First-principles data

At the PET-OMat-S (machine-learned potential) level, AlGa4P5 (R3m, rhombohedral) shows a cell volume per atom of 20.9 Å³/atom.
According to r2SCAN meta-GGA, Cl6InLiRb2 (R-3m, rhombohedral) has a cell volume per atom of 26.6 Å³/atom.
According to r2SCAN meta-GGA, KNaBi8O12I2 (Immm) has a cell volume per atom of 25.7 Å³/atom.
At the PET-MAD-S 1.6+D3(BJ) (machine-learned potential) level, InGaPAs (Pmc21) shows a cell volume per atom of 23.8 Å³/atom.